Simulation summary

According to r2SCAN, Ti2BiO in Cmcm has an enthalpy of formation of -1.4 eV/atom.
At the r2SCAN level, Lu<sub>2</sub>Hf<sub>3</sub>N<sub>6</sub> in No. 12 shows a density ρ of 11.02 g/cm^3, a decomposition energy (negative if stable) of 22 meV/atom and a crystal binding energy relative to isolated atoms of 7.06 eV/atom.
According to r2SCAN, Pt2ZnAl2Si in I-42d has a volume per atom of 17 A^3/atom.
According to r2SCAN, Mg2Be17 in R-3m has an elastic shear modulus of 95 GPa and a modulus of elasticity of 219 GPa.
According to r2SCAN, Sr<sub>2</sub>Cd(PO<sub>4</sub>)<sub>2</sub> in No. 146 has a density ρ of 4.95 g/cm^3, a decomposition energy (negative if stable) of 25 meV/atom and a crystal binding energy relative to isolated atoms of 5.39 eV/atom.
According to HSE06, BaCu<sub>2</sub>Te<sub>2</sub> in No. 62 has a calculated band gap of 1.2 eV.
At the HSE06 level, Li<sub>6</sub>Mo<sub>2</sub>Te<sub>3</sub>Se<sub>4</sub> in No. 149 shows a calculated E<sub>g</sub>^dir of 1.28 eV.
At the r2SCAN+U level, MnFeVSb<sub>2</sub>(PO<sub>4</sub>)<sub>6</sub> in No. 1 shows a bulk modulus of 58 GPa.
According to r2SCAN+rVV10, the neutral Ag vacancy in Na4CuAgAs2 (sodium copper silver arsenide) in #12 (at the Ag-rich extreme) has a ΔE<sub>f</sub> of 1.2 eV.
According to r2SCAN+U, Ni29Ir2O32 in Cm has a magnetization M of 0.0 μB per atom.
At the r2SCAN level, Co<sub>2</sub>RhPd<sub>2</sub> in No. 139 shows a largest site-resolved magnetic moment of 2.27 μ_B, a saturation magnetisation μ_0M_s of 1.03 T, an absolute spin polarisation at the Fermi level of 63 % and an energy change from FM to the most stable non-FM ordering of 23.6 meV per magnetic atom.
At the r2SCAN level, a (110) slab of CaSb<sub>2</sub>O<sub>4</sub> in No. 135 shows a surface energy per unit area of 0.4 J/m2.
According to r2SCAN, Gd16Si7O36(AsO4) in P1 has a volume per atom of 13 A^3/atom.
At the r2SCAN level, Co9Ga8Sb2 in C2/m shows a density ρ of 8.53 g/cm^3, a decomposition energy (negative if stable) of 52 meV/atom, a crystal binding energy relative to isolated atoms of 3.83 eV/atom and a DOS at E<sub>F</sub> of 0.37 per eV per atom.
At the r2SCAN+rVV10 level, La<sub>3</sub>Zn<sub>22</sub> in No. 141 shows a bulk modulus of 89 GPa.
According to r2SCAN, ordered In<sub>0.5</sub>Ga<sub>1.5</sub>O<sub>3</sub> in No. 2 has a calculated band gap of 2.6 eV. As measured, In0.5Ga1.5O3 (alloy) has a band gap of 4.55 eV (film).